Task: estimate the r2SCAN result for the (021) surface of Mg2Co5B4 (Fmmm).
Answer: specific surface energy 2.32 J m-2

Q: What does r2SCAN give for ScGe (Cmcm)?
A: The phonon-limited resistivity at 300 K along the most conductive direction (r2SCAN) is 10.93 μΩ cm, the resistivity anisotropy ρ_max/ρ_min (r2SCAN) is 5.73, the phonon contribution to the resistivity at 77 K (Ziman formula, r2SCAN meta-GGA) is 2.67 μΩ cm, the phonon-limited (1/ρ)(dρ/dT) at T = 300 K from r2SCAN is 0.377 % per K, the Drude relaxation time at 300 K (r2SCAN) is 14.2 fs and the r2SCAN plasma frequency is 3.98 eV.

Q: What does r2SCAN+rVV10 give for Nd2MgSnO6 (P21/c)?
A: The crystal density is 6.99 g/cm3 and the decomposition energy (negative if stable) is -13 meV/atom.

Q: What does HSE06 with spin-orbit coupling where it matters, averaged at 300 K, over all directions give for InSiS3 (R-3)?
A: The avg. mh* at the HSE06 level is 0.91 m0.